Cu2Ge(PO4)2(OH)2·4H2O (space group P21/c) by DFT (r2SCAN) → DOS effective mass md* of the conduction band 14 m_e, conduction band effective density of states Nc at 300 K 1.3e+21 cm^-3, energy offset of the next same-spin conduction band 0.00 eV, hole mass 27 m_e, m*_DOS,h 20 m_e, VB effective density of states at 300 K 2.2e+21 cm^-3
calcium orthostannate (space group Imma) by DFT (r2SCAN) → DOS effective mass md* of the conduction band 0.39 m_e, conduction band effective density of states Nc at 300 K 6e+18 cm^-3, energy difference between the first and second conduction bands 2.23 eV, hole mass 1.8 m_e, m*_DOS,h 1.9 m_e, VB effective density of states at 300 K 6.5e+19 cm^-3
ZnMnIn2Br6 (space group P1) by r²SCAN+U+rVV10 → DOS effective mass md* of the conduction band 2.3 m_e, conduction band effective density of states Nc at 300 K 8.5e+19 cm^-3, energy offset of the next same-spin conduction band 0.05 eV, hole mass 5.2 m_e, m*_DOS,h 7.6 m_e, VB effective density of states at 300 K 5.3e+20 cm^-3
SbPoCl (space group P6_3mc) by r²SCAN+rVV10 → DOS effective mass md* of the conduction band 0.12 m_e, conduction band effective density of states Nc at 300 K 1.1e+18 cm^-3, energy difference between the first and second conduction bands 0.68 eV, hole mass 0.30 m_e, m*_DOS,h 0.30 m_e, VB effective density of states at 300 K 4.2e+18 cm^-3
Li2BiNpSe4 (space group P2/m) by DFT (r2SCAN) → DOS effective mass md* of the conduction band 0.40 m_e, conduction band effective density of states Nc at 300 K 6.3e+18 cm^-3, energy offset of the next same-spin conduction band 0.45 eV, energy distance to the bottom of the conduction band of opposite spin 0.06 eV, hole mass 0.61 m_e, m*_DOS,h 1.6 m_e
magnesium telluride (space group P4/nmm) by r²SCAN+rVV10 → DOS effective mass md* of the conduction band 0.68 m_e, conduction band effective density of states Nc at 300 K 1.4e+19 cm^-3, energy difference between the first and second conduction bands 0.00 eV, hole mass 0.64 m_e, m*_DOS,h 0.63 m_e, VB effective density of states at 300 K 1.3e+19 cm^-3
SrS3O10 (space group P21/c) by DFT (r2SCAN) → DOS effective mass md* of the conduction band 0.90 m_e, conduction band effective density of states Nc at 300 K 2.2e+19 cm^-3, energy difference between the first and second conduction bands 0.28 eV, hole mass 15 m_e, m*_DOS,h 12 m_e, VB effective density of states at 300 K 1e+21 cm^-3
FrSiH3 (space group Pnma) by DFT (r2SCAN) → DOS effective mass md* of the conduction band 0.91 m_e, conduction band effective density of states Nc at 300 K 2.2e+19 cm^-3, energy difference between the first and second conduction bands 0.00 eV, hole mass 1.1 m_e, m*_DOS,h 1.0 m_e, VB effective density of states at 300 K 2.6e+19 cm^-3
BaMnPtO6 (space group P312) by DFT (r2SCAN) → DOS effective mass md* of the conduction band 3.7 m_e, conduction band effective density of states Nc at 300 K 1.8e+20 cm^-3, energy offset of the next same-spin conduction band 0.00 eV, hole mass 9.5 m_e, m*_DOS,h 9.8 m_e, VB effective density of states at 300 K 7.7e+20 cm^-3
Na2TiSiS5 (space group Cmc2_1) by DFT (r2SCAN) → DOS effective mass md* of the conduction band 4.4 m_e, conduction band effective density of states Nc at 300 K 2.4e+20 cm^-3, energy difference between the first and second conduction bands 0.00 eV, hole mass 1.1 m_e, m*_DOS,h 3.2 m_e, VB effective density of states at 300 K 1.4e+20 cm^-3
Cs2CuI2Cl4 (space group I4/mmm) by r²SCAN+rVV10 → DOS effective mass md* of the conduction band 1.2 m_e, conduction band effective density of states Nc at 300 K 3.5e+19 cm^-3, energy offset of the next same-spin conduction band 0.02 eV, energy distance to the bottom of the conduction band of opposite spin 0.03 eV, hole mass 1.4 m_e, m*_DOS,h 3.6 m_e
Bi2CuPdO6 (space group P2_1/c) by DFT (r2SCAN) → DOS effective mass md* of the conduction band 2.3 m_e, conduction band effective density of states Nc at 300 K 9e+19 cm^-3, energy offset of the next same-spin conduction band 0.00 eV, hole mass 3.0 m_e, m*_DOS,h 6.9 m_e, VB effective density of states at 300 K 4.5e+20 cm^-3
CsYTe2 (space group R-3m) by r²SCAN+rVV10 → DOS effective mass md* of the conduction band 1.2 m_e, conduction band effective density of states Nc at 300 K 3.4e+19 cm^-3, energy difference between the first and second conduction bands 1.84 eV, hole mass 0.55 m_e, m*_DOS,h 1.1 m_e, VB effective density of states at 300 K 3e+19 cm^-3
C12H12CuN10O2 (space group P2_1/c) by r²SCAN+rVV10 → DOS effective mass md* of the conduction band 19 m_e, conduction band effective density of states Nc at 300 K 2.1e+21 cm^-3, energy offset of the next same-spin conduction band 0.00 eV, energy distance to the bottom of the conduction band of opposite spin 0.86 eV, hole mass 32 m_e, m*_DOS,h 9.1 m_e
CsYMnCl6 (space group P312) by r²SCAN+U+rVV10 → DOS effective mass md* of the conduction band 6.3 m_e, conduction band effective density of states Nc at 300 K 4e+20 cm^-3, energy offset of the next same-spin conduction band 0.01 eV, energy distance to the bottom of the conduction band of opposite spin 0.05 eV, hole mass 12 m_e, m*_DOS,h 9.6 m_e
Bi3CrO7 (space group C222_1) by r²SCAN+U → DOS effective mass md* of the conduction band 2.3 m_e, conduction band effective density of states Nc at 300 K 8.8e+19 cm^-3, energy offset of the next same-spin conduction band 0.00 eV, hole mass 3.2 m_e, m*_DOS,h 3.5 m_e, VB effective density of states at 300 K 1.7e+20 cm^-3
CaPbCoF6 (space group P-31c) by r²SCAN+U → DOS effective mass md* of the conduction band 35 m_e, conduction band effective density of states Nc at 300 K 5.1e+21 cm^-3, energy offset of the next same-spin conduction band 0.39 eV, hole mass 16 m_e, m*_DOS,h 11 m_e, VB effective density of states at 300 K 9.4e+20 cm^-3
Rb3VO3Se (space group P21/m) by DFT (r2SCAN) → DOS effective mass md* of the conduction band 6.4 m_e, conduction band effective density of states Nc at 300 K 4.1e+20 cm^-3, energy difference between the first and second conduction bands 0.00 eV, hole mass 12 m_e, m*_DOS,h 10 m_e, VB effective density of states at 300 K 8.2e+20 cm^-3
Tl6PbCl8 (space group R-3) by r²SCAN+rVV10 → DOS effective mass md* of the conduction band 4.0 m_e, conduction band effective density of states Nc at 300 K 2e+20 cm^-3, energy difference between the first and second conduction bands 0.00 eV, hole mass 1.9 m_e, m*_DOS,h 5.7 m_e, VB effective density of states at 300 K 3.4e+20 cm^-3
Zr2CoRhBi2 (space group Pm) by DFT (r2SCAN) → DOS effective mass md* of the conduction band 1.7 m_e, conduction band effective density of states Nc at 300 K 5.5e+19 cm^-3, energy difference between the first and second conduction bands 0.13 eV, hole mass 0.77 m_e, m*_DOS,h 1.2 m_e, VB effective density of states at 300 K 3.3e+19 cm^-3
K4CaUSi4O14 (space group P-4n2) by DFT (r2SCAN) → DOS effective mass md* of the conduction band 30 m_e, conduction band effective density of states Nc at 300 K 4.2e+21 cm^-3, energy difference between the first and second conduction bands 0.00 eV, hole mass 18 m_e, m*_DOS,h 18 m_e, VB effective density of states at 300 K 1.9e+21 cm^-3
CsMn2PdBr8 (space group P-1) by r²SCAN+U+rVV10 → DOS effective mass md* of the conduction band 3.9 m_e, conduction band effective density of states Nc at 300 K 1.9e+20 cm^-3, energy offset of the next same-spin conduction band 0.22 eV, hole mass 9.7 m_e, m*_DOS,h 9.4 m_e, VB effective density of states at 300 K 7.2e+20 cm^-3
SrAgHg2F8 (space group I-4m2) by DFT (r2SCAN) → DOS effective mass md* of the conduction band 10 m_e, conduction band effective density of states Nc at 300 K 8.4e+20 cm^-3, energy offset of the next same-spin conduction band 2.87 eV, energy distance to the bottom of the conduction band of opposite spin 2.10 eV, hole mass 43 m_e, m*_DOS,h 14 m_e
PtGeS3 (space group C2/m) by r²SCAN+rVV10 → DOS effective mass md* of the conduction band 0.39 m_e, conduction band effective density of states Nc at 300 K 6.1e+18 cm^-3, energy difference between the first and second conduction bands 0.99 eV, hole mass 1.1 m_e, m*_DOS,h 1.2 m_e, VB effective density of states at 300 K 3.3e+19 cm^-3